Relaxed structures from a DFT study of one Kr atom in amorphous MgSiO3

They can include metastable forms, forms that only their symmetry keeps from distorting, and reference structures, such as a clean host or a free molecule. Many lattices were held, and may come from another functional. Learned potentials proposed many of the starting structures, and made any amorphous part.

A cell of the film with one added Kr (1 Kr, 22 Mg, 66 O and 22 Si atoms), relaxed in r2SCAN+rVV10:
111
Lattice="10.7561 0.1257 0.0137 0.1298 10.3832 -0.0015 0.0149 -0.0078 11.4835" pbc="T T T"
Si 7.737 3.887 0.21
O 7.178 5.369 0.19
O 10.461 6.722 0.23
O 2.867 7.662 0.18
Si 9.667 8.105 0.252
O 1.276 2.458 0.416
Mg 5.107 5.011 0.544
Mg 4.282 9.099 0.459
O 8.131 7.981 0.643
O 3.769 3.487 0.668
O 8.315 0.371 0.827
O 4.799 0.613 1.024
O 9.024 3.48 1.034
Mg 10.331 4.957 0.978
O 6.462 3.136 1.065
O 1.572 4.993 1.148
Si 2.247 3.517 1.195
Mg 6.911 9.443 1.239
O 10.474 9.056 1.329
O 5.486 8.069 1.709
Mg 2.176 6.738 1.898
Si 9.606 10.32 1.868
O 10.459 1.094 2.355
O 4.275 5.742 2.382
Si 4.876 0.844 2.611
Si 6.643 3.111 2.719
Mg 9.563 2.742 2.797
O 2.156 3.094 2.795
Si 4.837 7.221 2.899
O 9.811 4.817 3.006
O 3.394 0.323 3.093
O 5.131 2.482 3.072
O 7.029 4.699 3.118
Mg 1.41 1.123 3.191
O 3.387 8.057 3.176
O 6.211 10.356 3.162
O 7.774 2.203 3.333
O 8.838 9.706 3.272
Mg 3.841 4.116 3.641
Si 8.463 5.416 3.619
O 1.25 6.377 3.608
O 8.389 7.037 3.601
Mg 0.975 4.352 4.119
Si 3.207 9.39 4.137
O 5.628 7.136 4.286
Si 8.826 8.443 4.328
O 1.645 9.73 4.339
Mg 7.362 0.605 4.489
O 10.644 2.736 4.519
O 10.309 8.212 4.944
Si 0.766 6.96 5.013
O 2.611 4.385 5.216
O 8.317 5.01 5.229
O 5.062 4.203 5.259
Mg 6.27 5.611 5.304
Kr 2.569 1.713 5.371
O 4.232 9.466 5.367
O 7.861 9.001 5.521
O 10.804 5.707 5.661
Mg 5.854 8.457 5.813
O 8.537 1.714 5.866
Si 10.081 2.272 5.972
O 6.218 0.954 6.126
O 1.751 7.591 6.109
Mg 0.938 9.505 6.212
Si 3.816 4.136 6.33
Si 9.505 5.086 6.402
O 0.215 1.032 6.66
O 6.502 6.832 6.759
Mg 4.407 0.65 6.909
O 9.93 3.622 6.908
Si 7.376 1.55 7.08
O 3.957 2.792 7.274
O 3.641 5.273 7.464
O 8.928 6.034 7.532
O 2.722 10.247 7.65
O 6.948 2.985 7.713
Mg 2.363 6.656 7.719
Mg 8.399 9.165 7.68
O 10.371 9.208 7.71
Si 7.417 6.491 8.027
O 5.511 9.713 8.114
O 8.049 0.626 8.214
Mg 0.884 1.011 8.489
O 6.825 5.268 8.877
O 0.752 7.039 8.863
O 7.652 7.772 8.941
Mg 3.371 3.822 8.955
O 3.392 7.873 9.031
Si 2.951 9.467 9.037
Si 6.582 3.694 9.119
Si 0.176 8.515 9.089
O 1.769 2.625 9.301
O 1.404 9.53 9.6
Si 5.634 10.064 9.676
O 5.157 3.536 9.852
O 2.677 5.517 9.932
O 10.318 1.619 9.986
O 6.23 1.044 10.114
O 3.933 10.223 10.109
Mg 8.376 1.119 10.233
O 7.746 3.18 10.211
Mg 0.798 5.771 10.296
O 9.816 8.821 10.259
Si 0.558 2.697 10.412
Si 3.503 6.827 10.383
O 10.632 4.273 10.53
O 4.999 6.443 10.731
Mg 6.857 7.186 10.816
O 6 8.994 10.829
Mg 5.016 2.121 11.269

A cell of the film (22 Mg, 66 O and 22 Si atoms), relaxed in r2SCAN+rVV10:
110
Lattice="10.7561 0.1257 0.0137 0.1298 10.3832 -0.0015 0.0149 -0.0078 11.4835" pbc="T T T"
O 2.903 7.624 0.149
Si 7.746 3.877 0.154
O 7.219 5.373 0.168
O 10.438 6.734 0.22
O 1.285 2.499 0.306
Si 9.672 8.125 0.267
Mg 4.267 9.125 0.467
O 3.791 3.575 0.649
Mg 5.146 5.102 0.653
O 8.136 8.003 0.65
O 8.392 0.381 0.87
Mg 10.294 4.964 0.926
O 6.476 3.142 1.028
O 9.035 3.458 0.978
O 1.563 5.043 0.996
O 4.586 0.676 1.062
Si 2.233 3.554 1.093
Mg 6.949 9.454 1.273
O 10.503 9.028 1.368
O 5.487 8.1 1.728
Mg 2.222 6.712 1.883
Si 9.689 10.328 1.91
O 10.563 1.078 2.411
O 4.185 5.859 2.422
Si 4.852 0.95 2.622
Mg 9.59 2.721 2.731
O 2.08 3.162 2.679
Si 6.672 3.155 2.681
Si 4.796 7.33 2.949
O 5.158 2.578 3.035
O 9.797 4.82 2.976
O 7.008 4.75 3.068
O 6.231 10.451 3.066
O 3.4 8.284 3.197
O 7.8 2.268 3.333
O 8.863 9.722 3.304
O 3.448 0.623 3.389
Mg 1.398 1.366 3.55
Mg 3.757 4.05 3.566
Si 8.448 5.434 3.599
O 8.41 7.053 3.576
O 1.413 6.299 3.663
Mg 0.921 4.315 4.077
Si 3.26 9.579 4.233
O 5.601 7.191 4.321
Si 8.89 8.43 4.333
Mg 7.41 0.623 4.429
O 10.662 2.697 4.479
O 1.735 9.968 4.539
O 10.409 8.192 4.845
Si 0.828 6.93 5.023
O 2.461 3.692 5.077
O 4.885 4.226 5.218
O 8.29 5.012 5.199
Mg 6.141 5.601 5.317
O 4.299 9.508 5.44
O 10.809 5.683 5.624
O 7.951 8.92 5.569
O 8.621 1.623 5.866
Mg 5.916 8.492 5.883
Si 10.145 2.255 5.961
O 6.284 0.86 6.08
Si 3.626 3.802 6.199
O 1.781 7.547 6.15
Mg 1.102 9.537 6.327
Si 9.489 5.078 6.362
O 0.374 1.096 6.625
Mg 4.393 0.6 6.839
O 6.443 6.801 6.782
O 9.911 3.615 6.86
Si 7.424 1.463 7.052
O 3.856 2.479 7.099
O 3.287 4.963 7.283
O 8.919 6.045 7.48
O 2.704 10.176 7.63
O 6.965 2.906 7.651
Mg 8.489 9.109 7.698
Mg 2.334 6.539 7.779
O 10.459 9.247 7.75
Si 7.405 6.453 8.014
O 5.533 9.715 8.119
O 8.06 0.562 8.223
Mg 0.918 0.997 8.473
O 6.817 5.195 8.816
Mg 3.326 3.719 8.851
O 0.759 7.04 8.93
O 7.664 7.722 8.944
Si 6.571 3.619 9.048
O 3.443 7.847 9.002
Si 2.984 9.438 9.029
Si 0.222 8.529 9.142
O 1.741 2.628 9.231
O 5.113 3.418 9.692
O 1.462 9.518 9.659
Si 5.654 10.061 9.682
O 2.741 5.516 9.823
O 10.306 1.631 9.932
O 3.955 10.226 10.085
O 6.261 1.017 10.18
Mg 8.397 1.085 10.239
O 7.727 3.156 10.169
Si 0.528 2.729 10.332
O 9.829 8.868 10.281
Mg 0.891 5.776 10.383
Si 3.561 6.805 10.351
O 10.611 4.31 10.454
O 5.048 6.41 10.72
Mg 6.887 7.2 10.814
O 5.992 8.99 10.85
Mg 4.981 2.136 11.247

A cell of the film with one added Kr (1 Kr, 22 Mg, 66 O and 22 Si atoms), relaxed in r2SCAN+rVV10:
111
Lattice="11.0697 0.0498 -0.2402 0.0498 10.888 -0.0206 -0.242 -0.0206 10.9613" pbc="T T T"
Mg 5.995 3.36 0.018
O 7.008 1.649 0.062
O 5.089 10.659 0.158
O 4.45 4.82 0.323
Si 9.056 9.85 0.402
O 9.855 0.325 0.548
Si 3.248 3.779 0.502
O 1.949 10.879 0.511
Mg 8.778 2.05 0.778
Si 7.377 5.584 0.912
O 4.075 2.5 1.101
Mg 3.632 0.601 1.213
Mg 10.056 4.816 1.315
O 8.779 6.273 1.25
O 7.307 4.057 1.494
O 6.246 6.638 1.513
O 2.098 4.188 1.58
Mg 10.123 7.66 1.701
Mg 0.491 10.847 1.731
O 8.753 9.128 1.794
O 0.308 6.097 2.054
Mg 6.959 8.442 2.28
O 0.599 8.928 2.405
O 8.281 1.416 2.601
Si 1.672 5.421 2.591
Mg 2.726 8.394 2.625
O 3.456 10.27 2.647
O 2.89 6.469 2.654
O 6.25 10.412 2.798
O 10.024 3.676 2.873
Mg 4.849 6.327 2.931
O 4.899 8.286 2.878
Mg 4.309 2.86 3.201
Si 6.989 0.885 3.369
Mg 7.939 3.42 3.353
Si 4.802 9.809 3.401
O 2.704 1.897 3.539
O 6.004 2.108 3.528
O 0.689 0.121 3.802
O 4.857 4.567 3.884
O 7.958 8.072 3.946
O 1.271 4.724 4.008
Si 0.636 9.354 3.984
Si 10.973 3.914 4.157
O 8.086 5.245 4.155
Si 1.626 1.346 4.531
Si 7.632 6.681 4.635
O 1.995 8.658 4.561
O 5.997 6.63 4.727
O 10.528 8.825 4.67
O 7.433 0.325 4.898
O 0.507 2.442 4.981
O 4.673 10.038 4.968
Mg 8.721 9.554 5.118
O 8.459 2.743 5.238
Si 5.289 5.23 5.298
O 10.416 4.633 5.503
O 3.922 5.936 5.839
Si 8.306 1.339 5.95
O 2.093 0.691 5.957
Mg 0.745 7.644 6.019
Mg 3.009 9.701 5.992
Mg 8.472 4.513 6.083
O 9.584 0.377 6.181
O 8.247 6.757 6.212
O 6.247 4.534 6.374
Mg 5.77 10.379 6.495
O 7.336 9.192 6.58
O 4.805 1.36 6.922
O 1.505 6.144 6.918
Mg 0.751 4.241 7.009
O 1.297 9.282 6.991
Mg 0.32 0.548 7.08
Si 3.002 5.562 7.101
O 2.805 3.979 7.242
O 7.397 1.497 7.303
Si 7.508 7.775 7.275
Mg 2.993 1.974 7.413
O 4.321 9.049 7.437
O 6.124 7.021 7.696
O 0.979 2.316 7.833
Si 5.934 1.736 8.011
O 8.48 4.508 8.136
Mg 6.521 4.801 8.345
O 3.788 6.34 8.334
Si 4.72 7.697 8.254
O -0.137 7.942 8.611
O 8.341 7.89 8.631
Si 1.028 9.089 8.567
O 5.81 0.318 8.912
O 5.745 3.056 8.906
O -0.043 4.206 8.992
O 0.323 10.55 8.981
O 2.715 0.766 9.153
Si 0.947 2.957 9.334
Si 9.512 4.583 9.358
Si 9.718 7.643 9.383
Mg 3.967 9.98 9.432
O 2.286 8.996 9.487
O 4.922 8.141 9.78
O 9.789 6.118 9.864
Si 1.352 0.461 9.997
O 2.31 3.517 10.005
O 0.43 1.812 10.324
O 6.625 5.405 10.3
Si 6.199 0.223 10.52
Kr 1.747 6.536 10.576
O 7.427 9.986 10.56
O 9.314 3.689 10.699
Mg 4.937 6.483 10.744
O 9.791 8.636 10.672

A cell of the film with one added Kr (1 Kr, 22 Mg, 66 O and 22 Si atoms), relaxed in r2SCAN+rVV10:
111
Lattice="11.0697 0.0498 -0.2402 0.0498 10.888 -0.0206 -0.242 -0.0206 10.9613" pbc="T T T"
O 9.834 8.723 -0.186
O 7.503 10.016 -0.084
O 6.857 1.692 0.137
O 4.451 4.673 0.086
O 4.897 10.747 0.152
Si 3.182 3.777 0.424
Si 8.971 9.918 0.587
O 9.771 0.398 0.655
O 1.916 10.881 0.7
Mg 8.658 2.169 0.778
Si 7.264 5.557 0.882
O 1.975 4.495 1.248
Mg 9.946 5.008 1.241
O 3.836 2.559 1.268
Mg 2.362 8.716 1.28
O 7.387 4.041 1.446
O 6.026 6.48 1.435
O 8.541 6.453 1.351
Mg 3.662 0.632 1.567
Mg 0.313 0.084 1.886
O 0.193 6.332 1.881
O 8.754 9.299 2.049
O 2.831 6.84 2.14
Mg 7.204 8.044 2.152
Si 1.641 5.734 2.282
Mg 9.988 7.752 2.318
O 0.627 8.997 2.373
O 8.18 1.512 2.547
O 3.403 9.834 2.506
O 5.676 0.11 2.728
O 10.137 3.812 2.789
Mg 4.693 6.618 2.925
O 5.513 8.416 2.959
Si 6.851 1.073 3.325
Mg 4.382 2.961 3.267
Mg 8.051 3.39 3.364
Si 4.77 9.762 3.352
O 3.041 1.581 3.627
O 1.371 5.019 3.749
O 0.806 0.116 3.838
O 6.171 2.45 3.768
O 4.638 4.789 3.845
O 8.318 7.733 3.827
Si 0.884 9.314 3.954
Si 0.125 4.014 4.231
O 8.125 5.071 4.254
O 10.67 8.744 4.533
O 7.472 0.215 4.647
Si 1.781 1.3 4.55
O 0.846 2.612 4.712
Si 7.726 6.527 4.678
O 6.1 6.633 4.734
O 2.091 8.675 4.783
Mg 8.803 9.444 4.856
O 4.608 10.023 4.925
O 8.643 2.605 5.303
Si 5.246 5.304 5.266
O 10.602 4.646 5.394
Si 8.305 1.151 5.807
O 3.963 6.072 5.944
O 2.002 0.67 6.049
O 9.572 0.175 6.107
Mg 8.666 4.391 6.065
Mg 0.909 7.693 6.082
Mg 3.074 9.741 6.126
O 8.329 6.657 6.244
O 6.143 4.498 6.311
O 7.372 9.08 6.337
Mg 5.891 10.39 6.278
O 7.074 1.165 6.914
O 4.589 1.185 7.036
Mg 0.796 4.261 7.031
O 1.553 6.155 7.037
Mg 0.305 0.339 7.198
O 2.826 3.971 7.222
Si 3.054 5.567 7.178
Si 7.596 7.771 7.209
O 1.425 9.167 7.354
Mg 2.884 1.95 7.515
O 4.325 9.005 7.515
O 6.224 7.028 7.717
O 0.867 2.279 7.874
Si 5.842 1.579 7.958
O 8.506 4.462 8.087
Mg 6.532 4.761 8.224
Si 4.818 7.673 8.287
O 3.883 6.29 8.445
O 8.469 8.071 8.516
O 5.856 2.965 8.764
Kr 8.975 1.241 8.917
Si 1.101 8.915 8.93
O 5.883 0.267 8.985
O -0.021 7.758 8.994
O -0.055 4.252 9.062
O 2.623 0.612 9.197
O 0.356 10.382 9.266
Si 0.872 2.942 9.367
Si 9.462 4.601 9.366
Si 9.641 7.677 9.534
Mg 3.939 9.897 9.488
O 4.981 8.123 9.818
O 2.319 3.408 9.902
O 9.545 6.125 9.95
O 2.251 8.739 10.044
Si 1.338 0.453 10.169
O 6.613 5.341 10.241
O 0.447 1.819 10.436
Si 6.069 0.246 10.632
Mg 4.81 6.389 10.642
O 9.274 3.721 10.708
Mg 5.789 3.397 10.786

A cell of the film with one added Kr (1 Kr, 22 Mg, 66 O and 22 Si atoms), relaxed in r2SCAN+rVV10:
111
Lattice="11.0697 0.0498 -0.2402 0.0498 10.888 -0.0206 -0.242 -0.0206 10.9613" pbc="T T T"
O 9.318 3.774 -0.202
O 9.785 8.769 -0.184
Si 6.226 0.268 -0.113
O 4.423 4.678 -0.077
Si 3.071 3.857 0.141
O 6.808 1.71 0.241
O 7.379 9.973 0.166
O 4.796 10.768 0.335
Si 8.942 9.943 0.625
O 1.798 0.067 0.715
O 9.647 0.479 0.669
O 1.846 4.827 0.653
Si 7.288 5.714 0.844
Mg 8.531 2.281 1.005
Mg 10.137 5.057 1.14
Mg 2.43 8.847 1.15
O 3.502 2.719 1.211
O 7.105 4.205 1.411
O 8.645 6.409 1.404
O 6.106 6.694 1.446
Mg 3.529 0.762 1.66
O 3.036 6.886 1.84
Mg 0.263 0.029 1.901
Si 1.853 5.772 1.984
O 8.877 9.33 2.113
O 0.353 6.326 2.168
Mg 7.245 8.219 2.223
O 0.722 8.974 2.314
O 10.709 3.697 2.424
Mg 10.037 7.743 2.458
O 3.416 9.84 2.508
O 7.621 2.034 2.787
Mg 4.752 6.803 2.902
O 5.667 0.197 2.954
O 5.581 8.529 3.088
O 2.117 4.634 3.21
Mg 3.906 3.296 3.255
Mg 6.901 3.847 3.293
Si 4.737 9.834 3.421
O 3.067 1.564 3.533
Kr 9.891 1.118 3.591
Si 6.533 1.334 3.729
O 4.98 4.96 3.724
Si 0.648 4.01 3.834
O 8.378 7.711 3.857
Si 1.051 9.125 3.913
O 1.227 10.778 3.941
O 5.585 2.566 4.122
O 8.058 5.007 4.356
O 10.752 8.588 4.405
Si 1.973 1.205 4.616
Si 7.79 6.534 4.743
O 2.155 8.269 4.711
O 1.118 2.664 4.765
O 6.178 6.766 4.908
O 0.242 5.049 5.016
Mg 8.964 9.372 5.038
O 4.464 10.012 4.99
O 7.265 0.579 5.067
Si 5.287 5.426 5.28
Mg 0.843 6.953 5.604
O 3.876 6.015 5.824
O 8.935 2.607 5.926
O 2.183 0.659 6.128
Mg 2.979 9.463 6.135
Si 8.389 1.162 6.25
Mg 8.149 4.28 6.256
O 8.415 6.683 6.285
Mg 5.797 10.34 6.325
O 9.62 10.91 6.265
O 6.111 4.566 6.359
O 7.38 9.087 6.365
Mg 0.949 3.946 6.549
O 2.986 3.841 7.026
O 4.866 1.168 7.085
Si 3.078 5.448 7.147
O 1.56 5.958 7.109
Mg 0.388 0.246 7.231
Si 7.62 7.775 7.245
O 1.406 9.188 7.334
O 4.345 8.968 7.504
O 7.454 1.179 7.59
Mg 3.056 1.89 7.564
O 0.844 2.27 7.711
O 6.246 7.046 7.749
Si 5.972 1.536 8.195
O 8.275 4.585 8.198
Si 4.816 7.648 8.305
Mg 6.32 4.873 8.351
O 3.977 6.191 8.352
O 8.485 8.047 8.554
O 10.801 4.217 8.773
O 5.799 2.986 8.879
Si 1.095 8.926 8.896
O 0.01 7.751 9.075
O 5.751 0.229 9.208
O 2.613 0.63 9.205
Si 0.759 2.947 9.185
O 0.328 10.39 9.253
Si 9.324 4.597 9.399
Mg 3.956 9.952 9.532
O 2.267 3.394 9.628
Si 9.661 7.673 9.575
O 4.897 8.118 9.833
O 9.593 6.116 10.029
O 2.258 8.802 10.018
Si 1.29 0.493 10.141
O 6.576 5.539 10.244
O 0.365 1.841 10.287
Mg 5.784 3.452 10.818
Mg 4.718 6.473 10.789

A cell of the film with one added Kr (1 Kr, 22 Mg, 66 O and 22 Si atoms), relaxed in r2SCAN+rVV10:
111
Lattice="11.0697 0.0498 -0.2402 0.0498 10.888 -0.0206 -0.242 -0.0206 10.9613" pbc="T T T"
O 7.444 9.97 -0.165
O 4.45 4.504 -0.051
Mg 4.954 6.343 -0.06
O 9.784 8.628 -0.12
O 6.861 1.666 0.231
Si 3.057 3.753 0.158
O 4.862 10.794 0.229
O 1.82 0.056 0.542
O 1.855 4.81 0.519
O 9.68 0.351 0.592
Si 8.885 9.86 0.55
Mg 8.64 2.108 0.893
Si 7.291 5.509 1.033
Mg 9.982 5.017 1.16
Mg 2.47 8.763 1.177
O 3.424 2.638 1.269
Mg 3.518 0.71 1.537
O 7.477 3.987 1.548
O 8.554 6.435 1.474
O 6.018 6.338 1.632
Mg 0.294 0.036 1.73
Si 1.736 5.723 1.868
O 2.955 6.814 1.855
O 0.245 6.321 1.961
O 8.615 9.264 2.004
Mg 7.149 8.017 2.224
O 0.744 9.003 2.178
Mg 10.02 7.844 2.263
O 3.357 9.926 2.499
O 8.18 1.502 2.744
O 10.28 3.816 2.75
O 5.393 8.433 2.838
O 5.716 0.11 2.888
O 1.841 4.532 3.011
Mg 4.636 6.643 2.982
Mg 4.242 3.074 3.222
Si 4.723 9.785 3.346
Mg 8.202 3.434 3.437
Si 6.786 1.177 3.493
O 0.899 0.133 3.699
O 3.154 1.545 3.683
O 6.077 2.585 3.739
Si 0.833 9.31 3.792
Si 0.532 4.041 3.885
O 4.424 4.849 3.943
O 8.064 7.822 3.989
O 10.408 9.052 4.003
O 7.948 5.105 4.343
Si 1.857 1.22 4.524
O 0.994 2.64 4.732
O 1.907 8.499 4.686
Si 7.491 6.563 4.755
O 5.844 6.685 4.794
Mg 8.721 9.556 4.86
O 4.527 9.833 4.948
O 7.295 0.415 4.953
O 0.484 5.11 5.099
O 8.653 2.736 5.42
Si 4.998 5.37 5.35
Mg 1.644 6.824 5.814
O 2.018 0.498 6.005
Si 8.335 1.28 6.002
O 9.578 0.249 6.115
O 3.666 6.105 6.065
Mg 3 9.454 6.117
Mg 7.929 4.347 6.242
O 7.941 6.531 6.344
Kr 10.402 7.473 6.273
Mg 5.784 10.27 6.332
O 5.902 4.609 6.438
Mg 1.073 3.93 6.542
O 7.366 9.097 6.508
O 4.892 1.164 6.944
Mg 0.272 0.408 7.131
O 3.18 3.717 7.075
O 7.477 1.435 7.387
Si 3.136 5.279 7.442
Si 7.564 7.762 7.355
O 1.826 8.505 7.395
Mg 3.074 1.772 7.466
O 1.592 5.657 7.47
O 0.917 2.272 7.605
O 4.442 8.951 7.618
O 6.259 7.052 8.019
Si 5.982 1.609 8.055
O 8.24 4.475 8.208
Mg 6.288 4.895 8.437
Si 4.811 7.625 8.479
O 8.633 7.934 8.531
O 4.075 6.083 8.56
O 10.78 4.106 8.716
O 5.776 2.988 8.852
Si 1.265 8.658 8.881
O 0.492 10.184 8.916
O 2.671 0.536 9.047
O 5.815 0.294 9.058
Si 0.754 2.856 9.12
O 0.145 7.585 9.317
Si 9.327 4.472 9.385
Mg 3.979 9.908 9.528
Si 9.72 7.538 9.643
O 2.24 3.223 9.667
Si 1.325 0.331 9.934
O 0.272 1.6 10.005
O 4.851 8.046 10.02
O 9.543 5.979 10.064
O 2.328 8.784 10.091
O 6.592 5.342 10.414
Si 6.042 0.247 10.693
O 9.192 3.587 10.732
Mg 5.88 3.39 10.818
